Crystal; Symmetry; System; Theory; Result
zinc-blende InP; -; Se at the P position complexed with an In vacancy defect, most stable configuration of each charge state; DD-r²SCAN; isotropic elastic dipole in charge state -2 with the Fermi level at the VBM (positive for lattice expansion) -6.6 eV
C; Fd-3m; Fe on C's site, in its lowest form at each charge; HSE06; diagonal component of the isotropic elastic dipole tensor, P11 = P22 = P33 (charge state 0, positive for lattice expansion) 22.8 eV
zinc-blende GaAs; -; Ag interstitial, most stable configuration of each charge state; r²SCAN; isotropic elastic dipole in charge state +1 with the Fermi level at the VBM (positive for lattice expansion) 8.2 eV